Simulation summary

In substituting for Ga in CaZn3Ga in I4mm (1 in 5) was studied in r²SCAN, where its substitution energy equals 0.3 eV. Ga replacing Ta in monoclinic TaTe4 in C2/c (1 out of 6) was studied in HSE06 (remark: doubtful: it includes the strain energy of another functional's geometry), where its substitution energy equals 2.1 eV. Within PET-OMat-S (machine-learned potential), Pt replacing Pd (12-fold site) in orthorhombic ZrPd7As2 in Fmmm (1 out of 21) is found to have a substitution energy of -0.3 eV. Ni replacing Au in trigonal Y3AuZn2 in P-3m1 (1 out of 6) was studied in PBEsol, where its substitution energy equals 1.1 eV. Within PBEsol, Cl replacing S (site 1 of 3) in orthorhombic Cu2CdSiS4 in Pmn2_1 (1 out of 16) is found to have a substitution energy of 1.6 eV. Cd replacing Cu (next to 3 Al, 3 Co, 1 Cu and 4 Hf) in trigonal Hf2CoCu3Al2 in P3m1 (1 out of 12) was studied in HSE06, where its substitution energy equals 1.1 eV. Vanadium replacing Hf in cubic HfFe4Pt in F-43m (1 out of 4) was studied in rMS-RPBEl (remark: doubtful: it includes the strain energy of another functional's geometry), where its substitution energy equals 1.0 eV. Within LDA, Nb substituting for Ti in TiSi2 in P3212 (1 in 9) (remark: doubtful: it includes the strain energy of another functional's geometry) is found to have a substitution energy of -0.1 eV. Nb replacing Ge (6-fold site) in orthorhombic CaGe2O5 in Pbam (1 out of 8) was studied in r²SCAN+D3(BJ), where its substitution energy equals -1.9 eV. Within r²SCAN+D3(BJ)-ATM, Al substituting for Ga in LaZn5Ga2 in Immm (1 in 8) (remark: doubtful: it includes the strain energy of another functional's geometry) is found to have a substitution energy of 0.3 eV. Within PBEsol, vanadium replacing Fe in trigonal Sr3Fe2GaO9 in P-3m1 (1 out of 6) is found to have a substitution energy of -4.6 eV. Sc replacing Ca in monoclinic Ca2YPt9 in C2/m (1 out of 6) was studied in PBEsol, where its substitution energy equals -0.1 eV. Zn replacing Au in rhombohedral CsRb2Au3As2 in R-3m (1 out of 12) was studied in r²SCAN (remark: doubtful), where its substitution energy equals 0.9 eV. S substituting for P (3-fold site) in RhNiP in P31m (1 in 9) was studied in r²SCAN+SOC (remark: doubtful: it includes the strain energy of another functional's geometry), where its substitution energy equals 1.0 eV. Vanadium replacing Nb in cubic NbRhCuIn in F-43m (1 out of 8) was studied in HSE06, where its substitution energy equals 0.7 eV. Within r²SCAN+rVV10, Mo replacing Ru in cubic Ba2MgRuO6 in Fm-3m (1 out of 4) (remark: not the ground state) is found to have a substitution energy of -5.2 eV.